beta-Si$_3$N$_4$ in P6$_3$/m, Ti$_{\mathrm{Si}}$–C$_{\mathrm{Si}}$, charge -3, spin 1/2, about C1 symmetry, nucleus: Ti with 4 N at 1.91 to 2.07 Å, part of the defect and with the most spin; HSE06 hybrid DFT (remark: transition-metal guests' couplings missed their lab check; much of the isotropic part may be the PAW potential's error; the orbital term is left out, and may be large); isotropic ⁴⁷Ti hyperfine coupling a 46.6 MHz
reaction Al(CH3)3* → Al(CH3)2* + CH3* on Al/Ni-terminated NiAl(110) precovered with 3.0 Me-amd per nm², 1.64 nm² cell, Me-amd: N,N'-dimethylacetamidinate; rev-vdW-DF2 (remark: this method puts whole depositions too far uphill); reaction energy (each species adsorbed separately) -0.07 eV
amorphous InGaZnO4 with 6.9 OH per nm², band of the O-Zn stretch of Zn bonded to two O (mixed with the In-O stretch of O bonded to Ga, In and Zn; one mode per cell) at the reacting site after the step O-H* + O-ZnEt* → (O)2Zn* + C2H6 (earlier: ZnEt2 binds at O-H and loses Et as C2H6), 1.2 nm² cell; r2SCAN+rVV10 (remark: such values missed their lab check in r2SCAN+rVV10; one small patch, and a learned potential made the glass; the product may have lower forms); harmonic wavenumber 729 cm-1; harmonic wavenumber with D in place of H 729 cm-1
bare TiN(100) surface, N atom (in C3H8N; bonded to 2 C, and to Ti of the surface) of the adsorbed product of the step Zr(NEtMe)4 → Zr(NEtMe)3* + NEtMe*, 0.86 nm⁻² coverage; r2SCAN ΔSCF on r2SCAN+rVV10 geometries (remark: its lab check passed, but had no case like this; the product may have lower forms; the hole is probably overscreened in this small cell); core-level N 1s binding energy (from the Fermi level, calibrated to one measured line) 397.92 eV; core-level N 1s binding-energy shift (relative to the substrate's own line) 0.71 eV; final-state (screening) part of the N 1s shift (relative to the substrate's own line) 0.98 eV
Zn at the coincidence interface of Ru(0001) with N-terminated WC-type TaN(0001), one solute atom per 1.01 nm², matched at 16:13 surface cells, rotated by 13.9°, TaN strained by 2.2% and 2.2%; RPBE (remark: the same calculation in r2SCAN missed its lab check; an idealized interface, with no sites tried inside the TaN; the fracture surfaces are metastable); Rice-Wang change in the work of separation per solute atom (negative if embrittling) (solute on the Ru fracture surface) -0.30 eV
orthorhombic Nb$_5$B$_6$ in Cmmm, a < b setting; r2SCAN meta-GGA (remark: not checked against measurements); share of the projected density of states at the Fermi level (Nb s orbitals) 1 %; share of the projected density of states at the Fermi level (Nb p orbitals) 1 %; share of the projected density of states at the Fermi level (Nb d orbitals) 85 %; share of the projected density of states at the Fermi level (B s orbitals) 1 %; share of the projected density of states at the Fermi level (B p orbitals) 13 %
the aqueous cleavage of the Si-P bond of SiH2(OH)-PH2 (a cluster model of phosphorus-doped silicon) by NH2O⁻, 3 further explicit waters, etchant at 1 mol/L, associative path; ωB97M-V/C-PCM//B3LYP-D4 (remark: this method missed its lab check; the change with temperature is unreliable); log10 of the Eyring rate per bond in s⁻¹ (80 °C, 1 mol/L of etchant) 7.1
amorphous multicomponent oxide with In, Ga and Zn cations in a mole ratio of 10:1:1, O atom (of a hydroxyl; neighbours In at 2.17 Å (which has 6 O), Ga at 2.28 Å (6 O), In at 2.35 Å (5 O); H at 0.979 Å; 0.98 Å from the defect) at interstitial H (charge -1; as a hydroxyl; nearest metals In at 2.5 Å, In at 2.7 Å, In at 2.8 Å, Ga at 2.8 Å and Ga at 2.9 Å); r2SCAN meta-GGA (remark: not checked against measurements; a learned potential made the glass; it may ionize in a larger cell; metals trap two of the electrons, and in HSE06 such forms are almost never as stable as charge +1; without the cell's charged background, about 0.2 eV higher per unit of positive charge; with the core hole its sign may differ); initial-state O 1s binding-energy shift (relative to its element's mean in the defect-free film) 0.45 eV; initial-state O 1s binding-energy shift (relative to the same atom without the defect) 0.13 eV
bare InP(110) surface, band of the antisymmetric deformation of CH3 bonded to N (3 modes per cell) at the reacting site after the step SiMe3(NMe2) → SiMe3* + NMe2*, simulation cell of 1.5 nm²; r2SCAN+rVV10 (remark: not checked against measurements; the product may have lower forms); infrared intensity (per cell, field normal to the surface) 3.2 km/mol
C dangling bond (backed by three Si, a C adatom over a second-layer C) with added H near the interface of nitrided SiO2 on the polar faces of 4H-SiC, d = 0.4 Å into nitrided a-SiO$_2$, interface 1 (4H-SiC Si face, (0001)); HSE06 hybrid DFT (remark: one site in one model; the defect moves or rebonds away from this site; this method missed its lab check); isotropic C-13 hyperfine coupling of the atom with the most spin (charge state +1) 91.1 MHz
interstitial O near the SiO$_2$/Al$_{0.25}$Ga$_{0.75}$N interfaces on both polar faces, 0.3 Å into the amorphous SiO2 from interface 2, the N face, (000-1), of Al0.25Ga0.75N against SiO2, bonded to 1 Ga + 1 O + 1 Si at charge +2, bonded to 1 Ga + 1 Si at charge -2; r2SCAN meta-GGA (remark: one site in one model; the defect moves or rebonds away from this site; not converged with the cell's size; an unsure charge correction; its depth differs with its charge; the same calculation in HSE06 missed its lab check); transition level above valence band of Al0.25Ga0.75N (0/-2) 1.43 eV
wurtzite GaN in P63mc, Ca on Ga's site next to P on N's site, charge 0, spin 1/2, about C3v symmetry, nucleus: N with 4 Ga at 1.95 to 1.97 Å, 3.13 Å from the atom with the most spin, mean of 3 alike; HSE06 hybrid DFT; isotropic ¹⁴N hyperfine coupling a 7.56 MHz; axial ¹⁴N hyperfine coupling b (A∥ = a + 2b) 3.27 MHz; quadrupole coupling eQVzz/h of ¹⁴N 0.44 MHz; field-gradient asymmetry η 0.09; net spin on the atom (in its Voronoi cell) 0.060 electrons; net s spin on the atom (in its PAW sphere) 0.003 electrons
HfSiO4 in I41/amd, S on O's site next to a vacancy of O, in the lowest form on its migration path; DD-r2SCAN (remark: not checked against measurements); relaxation volume (charge 0) 7.0 Å³
the reaction Ir(CH2CHCHCH2)(Cp)* → Ir(cyclo[CCHCHCHCH])(CH2CHCHCH2)* + H* on Ir(111) precovered with 1.9 (Cp) per nm², 1.61 nm² cell; harmonic transition-state theory on RPBE//rev-vdW-DF2 (remark: the layer has a lower arrangement that the search missed; any barrier to entering the layer is left out; may be too fast, as any rise to the separated fragments isn't counted); log10 of the reaction probability per collision from the gas (300 °C, if the layer doesn't block it) -14.7
reaction HCHO* → CH$_2$* + O* on Ru(0001) precovered with 1.3 DMPD per nm², 1.59 nm² cell, dmpd: 2,4-dimethylpentadienyl; harmonic transition-state theory on RPBE//rev-vdW-DF2; log10 of the forward rate constant in s⁻¹ (200 °C) 2.4; log10 of the forward rate constant in s⁻¹ (300 °C) 4.3; log10 of the forward rate constant in s⁻¹ (400 °C) 5.7; log10 of the backward rate constant in s⁻¹ (300 °C, per site at unit coverages) -4.7
Hf–N hydrolysis step in wet etching of surface-oxidized hafnium nitride by aqueous acid (H$_3$O⁺ on the HfF$_3$-NH$_2$ cluster), 3 more waters included explicitly, 1 mol dm⁻³ etchant, proceeds by hydrolysis; LC-ωPBE-D3(BJ)/SMD//B3LYP-D4 (remark: this method missed its lab check; includes the metal's uptake of water; the metal may hold too few waters); Gibbs energy of the reactant complex relative to the separated reactants (25 °C) -159.9 kJ/mol; Gibbs energy of the transition state relative to the separated reactants (Hf-N breaks and H transfer, 25 °C) -111.5 kJ/mol; Gibbs energy of the product complex relative to the separated reactants (25 °C) -180.5 kJ/mol
gas-phase protolysis Mo((CH3)3CN)2Cl2 + N2H4 → Mo((CH3)3CN)2(NH2NH)Cl + HCl; transition-state theory with Eckart tunneling on ωB97M-V//ωB97X-D3(BJ) (remark: this method missed its lab check on rates); log10 of the rate constant in cm³ molecule⁻¹ s⁻¹ (100 °C, high-pressure limit) -17.7; log10 of the rate constant in cm³ molecule⁻¹ s⁻¹ (200 °C, high-pressure limit) -17.0; log10 of the rate constant in cm³ molecule⁻¹ s⁻¹ (300 °C, high-pressure limit) -16.6; log10 of the rate constant in cm³ molecule⁻¹ s⁻¹ (400 °C, high-pressure limit) -16.3
an O vacancy with added F near the interface of HfO2 on Si(001), 6.5 Å into the amorphous HfO2 from interface 1, the upper (001) face of Si against HfO2; HISS (remark: one site in one model; a lower structure may be missing; not checked against measurements); binding energy (positive if bound) relative to a free F atom (Fermi level at the VBM of Si) 5.77 eV; binding energy (positive if bound) relative to a free F atom (Fermi level at mid-gap of Si) 6.47 eV
reaction Al(dmap)Cl2* → AlCl2* + dmap* on Al/Cu-terminated η2-CuAl(001) (axes b < c < a), dmap: 1-dimethylamino-2-propoxide; r2SCAN+rVV10//rev-vdW-DF2 (remark: the same calculation in rev-vdW-DF2 missed its lab check; the surface itself rearranges; DFT didn't follow the whole path); activation barrier from the adsorbed reactant 1.23 eV; energy of the transition state relative to the gas-phase reactant -0.99 eV
the reaction AlH3(N(CH3)3)* → AlH3* + N(CH3)3* on Al-terminated Al3Ti(110) precovered with 7.1 Br per nm², 1.4 nm² cell; r2SCAN+rVV10//rev-vdW-DF2 (remark: the same calculation in rev-vdW-DF2 missed its lab check on clean surfaces' barriers; the surface itself rearranges; the layer rearranges into a lower form than its reference; the search may have missed a lower arrangement of the layer; may include a further rebuilding of the surface; only an estimate, as no saddle converged); energy of the transition state relative to the gas-phase reactant 0.25 eV; energy of the transition state less that on the clean surface, both relative to the gas 1.23 eV
tetragonal SrTiO$_3$ in I4/mcm, Re$_{\mathrm{Ti}}$ center, overall spin moment 0 μB when the defect charge is +3, 1 μB when it is +2; DD-r2SCAN (remark: the carrier changes its orbital on the way; depends on the cell's size; may include a distortion of the host itself; from an extrapolated curve; such barriers missed their lab check, and real ones can be far lower); classical capture barrier from the configuration-coordinate curves (electron capture at charge +3) 0.10 eV
Si$_2$H$_6$(ads) → SiH$_3$SiH$_2$(ads) + H(ads) on TiSi$_2$(111) (C54 phase, Si termination, I precoverage 5.9 nm⁻²), A = 1.36 nm²; harmonic transition-state theory on RPBE//rev-vdW-DF2 (remark: the layer has a lower arrangement that the search missed; the surface itself rearranges; the layer rearranges into a higher form than its reference, and a lower one may exist; the reactant is unbound in this method, so this means little); log10 of the forward rate constant in s⁻¹ (200 °C) 0.4; log10 of the forward rate constant in s⁻¹ (300 °C) 2.3; log10 of the forward rate constant in s⁻¹ (400 °C) 3.6
AlHF$_2$* → AlF$_2$* + H* on Al/Ru-terminated RuAl(110); RPBE//rev-vdW-DF2 (remark: this method puts whole depositions too far uphill); reaction energy (each species adsorbed separately) 0.17 eV
formation of Al(CH$_3$)$_2$* and Cl* from Al(CH$_3$)$_2$Cl* on the Al/Rh-terminated RhAl(110) slab with CH$_3$ preadsorbed at a surface density of 7.9 nm⁻², A = 1.01 nm²; RPBE//rev-vdW-DF2 (remark: the saddle has no imaginary mode on a rigid slab; the layer rearranges into a higher form than its reference, and a lower one may exist; it binds differently on the clean surface); energy of the transition state less that on the clean surface, both relative to the gas 4.17 eV
amorphous InGaO_x (In/Ga = 1/5), O atom (bonded to 3 Ga at 1.87 to 1.92 Å), defect-free, melt-quenched sample 6; LAK on r2SCAN geometries (remark: such values missed their lab check; a learned potential made the glass); quadrupole coupling C_Q of ¹⁷O 4.60 MHz
amorphous SiO2 with 4.1 OH per nm², band of the antisymmetric Si-O stretch of O bonded to two Si (one mode per cell) at the reacting site after the step O-H* + SiH3(NiPr2) → O-SiH3* + HNiPr2, 1.5 nm² cell; rev-vdW-DF2 (remark: one small patch, and a learned potential made the glass; the product may have lower forms); mean length of the stretching bonds 1.635 Å
baddeleyite-type HfO$_2$, Y$_{\mathrm{Hf}}$–Sn$_{\mathrm{Hf}}$, charge +1, spin 1, about C1 symmetry, nucleus: O with 1 Sn at 2.01 Å, 1 Hf at 2.10 Å, 1 O at 2.25 Å and 1 Y at 2.38 Å, 3.02 Å from the atom with the most spin; HSE06 hybrid DFT; net p spin on the atom (in its PAW sphere) 0.299 electrons
amorphous multicomponent oxide with In, Ga and Zn cations in a mole ratio of 1:3:2, In atom (bonded to 6 O; 3.67 Å from the defect) at an O vacancy holding one H (charge +1; as H on metal; the missing O was bonded to 2 Ga and 1 Zn; nearest metals Ga at 1.8 Å, Ga at 1.9 Å, Zn at 2.2 Å, Ga at 2.9 Å and Zn at 3.4 Å); HSE06 on r2SCAN geometries (remark: such values missed their lab check, which had only other elements; a learned potential made the glass); quadrupole coupling C_Q of ¹¹⁵In 134 MHz
diamond cubic Si in Fd-3m, S on Si's site next to interstitial O, net spin 0 μB at charge +2 and 1 μB at charge +1; r2SCAN meta-GGA (remark: other motions may carry the capture; the carrier moves to other atoms on the way, and a lower barrier may exist; such barriers missed their lab check, and real ones can be far lower); Marcus capture barrier (electron capture at charge +2) 0.34 eV
silver-containing [1-10] symmetric tilt boundary Σ11(113) in bcc molybdenum, substituted for Mo, areal solute concentration 1.01 atoms/nm²; LAK + Landauer transport (remark: the same calculation in r2SCAN missed its lab check on pure metals' clean boundaries; may not be converged); specific resistance added to the clean boundary's 0.020 fΩ m²; specific resistance 0.930 fΩ m²; mean electron reflection probability 52.2 %; Landauer conductance per area 0.5615 ×10¹⁵ S/m²
clean anatase TiO$_2$(101), C atom (bonded to 3 F and C) of intact adsorbed CF3COOH, 0.86 nm⁻² coverage; PBEsol ΔSCF on r2SCAN+rVV10 geometries (remark: its lab check passed, but had no case like this); core-level C 1s binding energy (from the vacuum level of the adsorbate-free surface, calibrated to one measured line) 297.78 eV
clean Pt(111), ordered monolayer of the phosphonic acid C6H6F9O3P (R-PO(OH)2 → RPO3H* + ½ H2, R = 1H,1H,2H,2H-perfluorohexyl), surface density 3 molecules per nm², 1 in each cell; optB88-vdW on rev-vdW-DF2 geometries (remark: not checked against measurements); reaction energy per molecule (from the uncoated surface and the gas, negative if favourable) -1.57 eV